Calculations on O_i defect in amorphous In-Ga oxide, cation ratio In:Ga = 1:1 (site whose q = 0 relaxed structure is a peroxide, cation distances 2.00 Å (Ga) and 2.16 Å (In) for one O, 2.22, 2.34 and 2.53 Å (all In) for the other) with DD-PBE0 (remark: a learned potential made the glass; not checked against measurements, and a related check on crystals missed; one site in one model; includes a lasting rearrangement of the glass) yield a (0/-2) level's depth below the conduction band minimum of 1.64 eV and a (0/-2) level relative to the valence band maximum of 2.07 eV.

With DD-PBE0 on HSE06 geometries, we obtain for an Y_Ge-Y_Ge pair in quartz-type germania (charge -1, spin 1/2, about C1 symmetry, nucleus: O with 2 Ge at 1.77 to 1.93 Å and 1 Y at 2.37 Å, part of the defect, 2.42 Å from the atom with the most spin) (remark: this charge is never the stable one) an isotropic ¹⁷O HFCC of -9.62 MHz, an electron–nuclear dipolar coupling constant T for ¹⁷O (A∥ = A_iso + 2T) of -9.13 MHz and an integrated spin magnetization in the atom's Voronoi volume of 0.046 electrons.

Calculations on Ag_i in α-aluminum oxide (charge +2, spin 1/2, about Ci symmetry, nucleus: Ag with 6 O at 2.07 to 2.18 Å and 2 Al at 2.30 Å, part of the defect and with the most spin) with PBEsol on HSE06 geometries yield an integrated spin magnetization in the atom's Voronoi volume of 0.408 electrons.

With r2SCAN, we obtain for an O atom (bonded to 3 Ga; 2.78 Å from the defect) at an O vacancy holding one H (charge +1; as H on metal; the missing O was bonded to 2 In and 2 Ga; nearest metals Ga at 1.8 Å, Ga at 2.6 Å, In at 2.7 Å, Ga at 3.5 Å and Ga at 3.5 Å) in amorphous In-Ga-O with In:Ga = 2:1 (remark: such values missed their lab check; a learned potential made the glass; includes a lasting rearrangement of the glass) an oxygen-17 quadrupolar coupling C_Q of 6.64 MHz and a η (EFG) of 0.33.

With LAK on r2SCAN geometries, we obtain for heavily titanium-doped ZnO (P63mc, 6.25% of the zinc replaced, 2.6×10²¹ dopant atoms/cm³) (periodic array of neutral dopants, undoped r2SCAN lattice, site symmetry m, no SOC) (remark: the same calculation in HSE06 missed its lab check; another form is close in energy, and other methods may prefer it) a calculated bandgap shift upon doping, measured between the host-like band edges of 0.046 eV.

With HSE06, we obtain for Zn substituting for Al near the a-Al2O3/a-InGaZnO4 interface (a-Al2O3 side, 2.0 Å from interface 2, site with 4 O nearest neighbors) (remark: one site in one model; a metastable level; involves a charge at which the stack's own anions bond to each other; not converged with the cell's size; this method missed its lab check; includes rebonding) a configuration-coordinate difference ΔQ between the +1 and 0 charge states of 8.4 amu^½ Å.

Calculations on Zn-Hf co-doped h-BN-like AlN (8.33% Zn, 8.33% Hf of cation sites), constrained to be planar (epitaxially strained to the (0001) plane of the wurtzite phase at +2% biaxial strain, single Al40Zn4Hf4N48 SQS) with r2SCAN+rVV10 yield a N effective coordination number of 3.8 and an average bond distance of N to its bonded neighbors of 1.896 Å.

With optB88-vdW//rev-vdW-DF2, we obtain for AlH2(acac) on Al/Ru-terminated RuAl(110) (acac: acetylacetonate) (remark: the same calculation in rev-vdW-DF2 missed its lab check) an adsorption energy, with more negative values meaning stronger binding of -3.65 eV and a formation energy referenced to solid Al and gas-phase CH4, H2O and H2 of 0.24 eV.

Calculations on the aqueous cleavage of the Si-C bond of SiF3-CH2Si(OH)3 (a cluster model of SiC or SiCO) by HF2⁻ (3 further explicit waters, etchant at 1 mol/L, associative path) with LC-ωPBE-D3(BJ)/SMD//B3LYP-D4 (remark: this method missed its lab check) yield a Gibbs free energy of the product complex relative to the separated reactants at 25 °C of -124.9 kJ/mol.

With PBEsol on HSE06 geometries, we obtain for C on Ge's site next to a vacancy of Ge in diamond-cubic Ge (Fd-3m) (at the measured lattice, charge -3, spin 1/2, about Cs symmetry, nucleus: Ge with 4 Ge at 2.45 Å, 6.43 Å from the atom with the most spin, mean of 3 alike) (remark: the isotropic part lacks core polarization) a ⁷³Ge isotropic HF parameter a of -1.15 MHz and a uniaxial part (A∥ − A_iso)/2 of the Ge-73 hyperfine tensor of -0.69 MHz.

Calculations on Zr on Ni's site in Ni2Si (Pnma) (the lowest of the inequivalent sites) with r2SCAN (remark: not checked against measurements) yield a defect formation energy of dissolved Zr, chemical potentials fixed by bulk Zr and bulk Ni of 1.02 eV.

Calculations on the reaction P=O + H2 → P(H)-OH of one molecule with one P=O bond in amorphous phosphosilicate with a 1:8 phosphorus-to-silicon atom ratio (represented by Si32P4O74) (one 1.45 Å P=O double bond chosen for a low-energy product, attacked P bonded to 4 O, the doubly bonded O bonded to 1 P) with rev-vdW-DF2 on r2SCAN+rVV10 geometries (remark: the same calculation in r2SCAN+rVV10 missed its lab check on reaction energies; the glass is a bond-switching model) yield an E(product) − E(empty glass) − E(free molecule) of 0.59 eV.